According to MACE-MPA-0 (machine-learned potential), the (010) facet of La6NO5 in C2/m, #12 (thickness t = 10.9 Å) has a surface energy per unit area of 0.98 J m-2.
According to hybrid DFT (HSE06), the Ru-Ir compound Ru4Ir in R-3m, #166 (remark: doubtful: it includes the strain energy of another functional's geometry) has a ΔHf of 0.09 eV per atom.
At the DFT-PBEsol level, the (11-20) facet of Mg2Cd3STe4 in R3m, #160 (thickness t = 6.7 Å) shows a calculated electronic band gap of 1.87 eV.
At the DFT (r2SCAN) level, the (11-20) facet of CaAlAsO in P63mc, #186 (thickness t = 9.7 Å) shows a calculated electronic band gap of 2.56 eV.
According to DFT-PBEsol, the Y-Ga-Au compound Y4Ga3Au in Cm, #8 has an average volume per atom of 23.2 Å^3/atom.
According to DFT-PBEsol, Cd2Zn8Se3S5Te2 in C2 has an average volume per atom of 22.8 Å^3/atom.
According to DFT (r2SCAN), C substituting for O (site 1 of 3) in Sr3Fe2O7 in I4/mmm (1 in 28) has a ΔE_sub of 6.36 eV.
According to HSEsol, the (100) facet of Ag-Zn-Al compound Ag3Zn4Al4 in P-1, #2 (thickness t = 14.1 Å) has a density of states N(E) averaged over approximately EF ± 0.2 eV of 0.248 states/eV per atom.
According to hybrid DFT (HSE06), the (001) facet of Ca2MgO3 (calcium magnesium oxide) in Immm, #71 (thickness t = 9.8 Å) has a calculated electronic band gap of 3.10 eV.
According to DFT-PBEsol, Ga7AlN6P2 in P3m1, #156 has a density of states N(E) averaged over approximately EF ± 0.4 eV of 0.072 states/eV per atom.
According to MACE-MPA-0 (machine-learned potential), the (100) surface of YBiSe in P4/nmm (4.2 Å film) has a surface energy per unit area of 0.22 J m-2.
At the hybrid DFT (HSE06) level, a neutral Al vacancy (next to 9 Al, 2 Ca and 1 Rh) in CaRhAl11 in P-1 (26-atom cell, from the pure elements) (remark: doubtful: it includes the strain energy of another functional's geometry) shows a defect formation energy of 0.54 eV.
At the DFT (r2SCAN) level, a neutral Ru antisite on the W site (next to 4 Pt, 4 Ru and 4 W) in W-Ru-Pt compound W3Ru3Pt2 in Pmmm, #47 (supercell of 32 atoms) shows an average outward displacement of the defect's nearest neighbors of -0.014 Å and a maximum atomic displacement in the host lattice of 0.033 Å.
At the DFT-PBEsol level, a neutral Rh vacancy (5-fold site) in SrRh6Ge3Si in P-6m2, #187 (supercell of 33 atoms) shows a density of states N(E) averaged over approximately EF ± 0.4 eV of 0.397 states/eV per atom.
According to DFT-PBEsol, the (100) surface of Cu2NiO3 in Pmmn (5.9 Å film) (remark: not the ground state; doubtful) has a surface energy per unit area of 0.80 J m-2.
At the PET-MAD-S 1.6 (machine-learned potential) level, MgSc5Pt4 in P4/mmm shows a ΔHf of -1.08 eV per atom.
At the hybrid DFT (HSE06) level, the (10-11) facet of α-Ti (thickness t = 19.8 Å) (remark: doubtful: it includes the strain energy of another functional's geometry) shows a surface energy per unit area of 2.20 J m-2. In experiments on Ti (P63/mmc), the mean surface energy is 1.7 J/m².
According to hybrid DFT (HSE06), the (100) facet of Sr5O4 (strontium oxide) in I4/m, #87 (thickness t = 8.2 Å) has a CBM depth below vacuum of 1.42 eV.
According to r2SCAN+D3(BJ)-ATM, the (100) facet of La2PdO2 (lanthanum palladium oxide) in I4/mmm, #139 (thickness t = 9.9 Å) has a work function φ of 2.66 eV.
According to MACE-MPA-0 (machine-learned potential), ScInO (scandium indium oxide) in R-3m, #166 (remark: doubtful: the cell is unstable against strain in DFT) has an elastic constant C44 of 20.36 GPa, a Poisson's ratio (Hill) of 0.341, a longitudinal sound velocity vl (polycrystalline) of 4.463 km s⁻¹, a vt (polycrystal) of 2.191 km s⁻¹ and a Debye temperature from elastic wave velocities of 276.7 K.
At the HISS level, the (10-10) facet of TiNiSi (titanium nickel silicide) in P-62m, #189 (thickness t = 20.9 Å) shows a density of states N(E) averaged over approximately EF ± 0.2 eV of 0.348 states/eV per atom.
According to DFT (r2SCAN), Al-site Sn (next to 8 Al and 4 Ta) in Ta-Al compound Ta4Al5 in I4/mmm, #139 (1 out of 15) has a cell parameter a of 8.890 Å, a unit cell dimension c of 3.779 Å, an avg. dopant–NN distance (12 neighbors) of 2.901 Å and a change in average atomic volume of 1.593 %.
According to DFT (r2SCAN), a neutral Nb antisite on the Ti site (next to 6 Al, 2 Nb and 6 Ti) in Ti-Nb-Al compound Ti3Nb2Al2 in R-3m, #166 (supercell of 28 atoms) has an average outward displacement of the defect's nearest neighbors of 0.007 Å and a maximum atomic displacement in the host lattice of 0.021 Å.
According to PET-OMat-S (machine-learned potential), a neutral Zn vacancy (site 2 of 4) in ZnSe in R3m (32-atom cell, Se-rich) has a defect formation energy of 1.55 eV.
At the hybrid DFT (HSE06) level, a neutral W vacancy (site 2 of 2) in NbW3Si8 (niobium tungsten silicide) in P4/mmm, #123 (supercell of 48 atoms) shows a density of states N(E) averaged over approximately EF ± 0.4 eV of 0.177 states/eV per atom.
According to hybrid DFT (HSE06), the (010) facet of Sr2ZrO4 (strontium zirconium oxide) in Pbam, #55 (thickness t = 5.1 Å) has a calculated minimum vertical band gap of 4.111 eV.
At the DFT (r2SCAN) level, As-site Ge in ZnIn2SnAs4 (zinc indium tin arsenide) in I-42m, #121 (1 out of 16) shows a ΔE_sub of 1.29 eV.
According to DFT (r2SCAN), Pb-site Ga (site 1 of 6) in Pb6SSe2Te3 in P3m1, #156 (1 out of 18) (remark: doubtful: a missing or small moment may come from starting with too little spin, or none) has a ΔE_sub of 1.31 eV.
According to DFT-PBEsol, BaCdOPo in P63mc has a ΔHf of -1.44 eV per atom.
According to r2SCAN+SOC, the (11-20) facet of Ti-Ta-Nb-Mo compound TiTa2NbMo4 in R-3m, #166 (thickness t = 6.8 Å) has a density of states N(E) averaged over approximately EF ± 0.2 eV of 1.017 states/eV per atom.
At the hybrid DFT (HSE06) level, O-site As in cubic antiperovskite Ca3GeO in Pm-3m, #221 (1 out of 7) (remark: doubtful: it includes the strain energy of another functional's geometry) shows a ΔE_sub of 6.77 eV.
According to DFT (LDA), the (10-10) facet of wurtzite BP (thickness t = 11.0 Å) has a VBM depth below vacuum of 5.22 eV.